- (0001) surface of wurtzite CoO bearing 5.7 bridging OH groups per square nanometre, representing cobalt native oxide, reaction OH* + BuSH → SBu* + H2O (BuSH = butanethiol), 1.40 nm² cell, gas at 10 Pa: transition-state theory on rev-vdW-DF2//r2SCAN+rVV10 (remark: this method missed its lab check on sticking probabilities; this method nearly closes the oxide's gap) log10(k_rev/s⁻¹) at 250 °C 11.2, log10 of the probability of reaction per gas-surface collision at 250 °C 0.0
- amorphous HfO2 film surface with an areal OH density of 6.7/nm², reaction HfCl4 → HfCl3* + Cl* at a full inhibitor layer of HCOOH (bound by HCOOH + OH* → CHO2* + H2O; 6.7 per nm²), less one molecule per cell,, 1.19 nm² cell, gas at 10 Pa: transition-state theory on optB88-vdW//r2SCAN+rVV10 (remark: not checked against measurements; from a constrained structure, not a true saddle; one patch of a glass that a learned potential made; other bonds change too; with estimated vibrations) log10(k_rev/s⁻¹) at 250 °C -1.0